amorphous ternary oxide containing indium and zinc in a mole ratio of 5 to 1, O atom (bonded to 2 In and 2 Zn; 3.73 Å from the defect) at an O vacancy holding one H (charge -1; as H on metal; the missing O was bonded to 4 In; nearest metals In at 2.0 Å, In at 2.2 Å, In at 2.3 Å, In at 2.4 Å and Zn at 3.3 Å) by HSE06 on r2SCAN geometries (remark: such values missed their lab check; a learned potential made the glass; it may ionize in a larger cell; metals trap two of the electrons, and in HSE06 such forms are almost never as stable as charge +1) → NQCC C_Q for ¹⁷O -1.56 MHz
amorphous In-Zn oxide (In:Zn = 1:5), Zn atom (bonded to 4 O; 3.72 Å from the defect) at an O vacancy (charge 0; the missing O was bonded to 1 In and 3 Zn; nearest metals Zn at 1.3 Å, Zn at 1.5 Å, Zn at 2.1 Å, In at 2.6 Å and In at 3.4 Å) by r2SCAN (remark: such values missed their lab check; a learned potential made the glass; includes a lasting rearrangement of the glass) → ⁶⁷Zn quadrupolar coupling constant C_Q 20.0 MHz, η (EFG) 0.53
Mn at the (21-31) twin boundary in hcp Ru, substituting for Ru, 1.07 solute atoms per nm² by r2SCAN + Landauer transport (remark: this method missed its lab check on pure metals' clean boundaries; what a magnetic solute adds depends strongly on the functional; may not be converged) → RA_doped − RA_clean 0.036 fΩ m², area-normalized resistance 0.803 fΩ m², average reflection probability R 54.9 %, Landauer conductance divided by cross-sectional area 0.6840 ×10¹⁵ S/m²
a-InGaZnO (In:Ga:Zn = 3:1:1), O atom (bonded to 1 In and 2 Ga at 1.87 to 2.16 Å), no defects, quench #8 by LAK on r2SCAN geometries (remark: such values missed their lab check; a learned potential made the glass) → NQCC C_Q for ¹⁷O 4.82 MHz
HfZrO4 in Pc, Ga on Hf's site next to W on Hf's site, polar orthorhombic phase, Hf and Zr in alternate (001) planes, charge -2, spin 3/2, about C1 symmetry, nucleus: O with 1 Hf at 2.03 Å and 2 Zr at 2.03 to 2.15 Å, 2.86 Å from the atom with the most spin by DD-PBE0 on HSE06 geometries → ¹⁷O hyperfine coupling (A_xx + A_yy + A_zz)/3 -8.59 MHz, ¹⁷O anisotropic HFCC A_aniso (A∥ = A_iso + 2A_aniso) -0.92 MHz, oxygen-17 quadrupole coupling constant (QCC) 0.83 MHz, spin density integrated over the atom's Voronoi cell 0.035 electrons
aqueous-phase reaction in which ClO⁻ oxidizes the Ge-Ge bond of the germanium model cluster Ge(GeH3)3-GeH3, 3 additional explicit water molecules, 1 M etchant, single-step oxidation by LC-ωPBE-D3(BJ)/SMD//B3LYP-D4 (remark: this method missed its lab check; only the oxidant's O transfer was searched, and its Cl transfer may be much faster; ωB97M-V's barriers for Ge and SiGe are far above those from measured etch rates) → Δ‡G at 25 °C (greatest increase from the reactants or any preceding local minimum) 139.8 kJ mol⁻¹, common logarithm of the transition-state theory (TST) rate per bond per second in 1 molar etchant at 25 °C -11.7
ordered In0.125Al0.875N in Cm, B_In, alloy with ordered site occupancies by HSE06 → emission linewidth at 300 K for electron capture by the +1 charge state 0.73 eV
reaction [Hf(OH)2(H2O)6]²⁺ + C3H6O3 ⇌ [Hf(C3H4O3)(H2O)6]²⁺ + 2 H2O in aqueous solution, ligand, in any protonation state: L-lactate by ωB97M-V/SMD//B3LYP-D4 with no outer waters (remark: not checked against measurements, and ωB97M-V/SMD's mean absolute error on binding constants is 9.3 log units) → log10(K_eq) at T = 25 °C 6.4, Δ_rG⦵(25 °C) -36.3 kJ mol⁻¹
α-cristobalite SiO2(101) with 4.9 single silanols per nm², band of the antisymmetric Si-O stretch of O bonded to two Si (mixed with the rock of CH3 bonded to N; one mode per cell) at the reacting site after the step O-SiMe3* + SiH(NMe2)3 → O-SiH(NMe2)2* + SiMe3(NMe2) (earlier: SiMe3(NMe2) binds at O-H and loses NMe2 as HNMe2), 1.6 nm² cell by r2SCAN+rVV10 (remark: the product may have lower forms) → mean bond length ⟨r⟩ of the stretching bonds 1.622 Å, Cartesian interatomic force constant along the bond 25.9 eV/Å², fraction of the band's vibrational character from the assigned motion 61 %
MgZnSe2 in P-4m2, Ta on Zn's site, an ordered alloy, with the pure elements as reservoirs by HSE06 (remark: a hybrid suits this metal reservoir poorly; not checked against measurements) → midgap formation energy 2.27 eV, energetically most favorable charge state, Fermi level halfway between VBM and CBM 1 e, E_f(q = +3, E_F = E_VBM) -0.96 eV, E_f(q = +2, E_F = E_VBM) -0.41 eV, E_f(q = +1, E_F = E_VBM) 0.80 eV, E_f(q = 0, E_F = E_VBM) 3.54 eV
InGaZnO4:I (R3m, 2.78% substitution on the O site, [I] = 1.4×10²¹ cm⁻³), Ga and Zn in different layers, q = 0 dopant with periodic images, nearest neighbors 1 Ga and 3 Zn, r2SCAN lattice of the undoped host, no SOC by HSE06 on r2SCAN geometries (remark: this method missed its lab check) → electron optical effective mass 0.442 m0, unscreened plasma frequency 2.06 eV
zinc-blende GaSb in F-43m, vanadium (V, which isn't a vacancy) on Ga's site, net spin 2 μB at charge 0 and 3 μB at charge -1 by DD-r2SCAN (remark: such barriers missed their lab check, and real ones can be far lower) → classical barrier for electron capture at charge state 0 (configuration-coordinate diagram) 0.00 eV, Marcus barrier height for electron trapping at the defect with charge 0 0.00 eV, ΔE_b for hole capture, q = -1 (classical, from potential energy curves along the configuration coordinate) 0.47 eV, hole capture barrier from Marcus theory (initial charge state -1) 0.39 eV